compound; symmetry; case; functional; remark; result
TaIrRhZn; I-4m2; -; LDA; -; N(E) within ~0.4 eV of EF 0.309 states/eV per atom
La2Ce2Au3Ga; Pmm2; 1/1 SL; PET-OMat-S (machine-learned potential); -; bulk modulus K 52 GPa
Cr4AsP; P4/nmm; 2 + 2 superlattice; HSE06; not the ground state; "N(E) within ~0.4 eV of EF 0.320 states/eV per atom; spin polarization near the Fermi level -42.90 %; maximum spin magnetic moment on a single atom 3.355 μB"
AgAl2S3Br; Cm; -; HSE06; -; mean bond length at the Al site for 4-fold coordination 2.272 angstrom